DFT results

Compound & Symmetry & Method & Remark & Result \\
\hline
TaZnGa$_2$ & P4/mmm & DFT (r2SCAN) & - & bulk modulus 139 GPa \\
hafnium ditelluride (HfTe$_2$) & P6$_3$mc & optB86b-vdW & - & volume 30.4 Å³/atom \\
Sc6Cu17Al7 & Fm-3m & DFT (r2SCAN) & - & formation energy -0.38 eV/atom \\
Y3ZrN4 & Pm-3m & DFT (r2SCAN) & - & bulk modulus 192 GPa \\
NbSb$_2$O$_5$Cl & P$\bar{1}$ & hybrid DFT (HSE06) & - & calculated band gap 2.88 eV \\
Ho2Ni2Al & Immm & DFT (r2SCAN) & 4f moments left out & net magnetic moment 0.00 μB/atom \\
RbIO3 & R3m & an optimally tuned hybrid (PBE-based, with a spin-orbit correction) & - & calculated excess of the least direct gap over the band gap, by the optimally tuned hybrid 0.00 eV \\
GeMoO$_4$ & P2$_1$2$_1$2 & r2SCAN+U & - & formation energy -1.91 eV/atom \\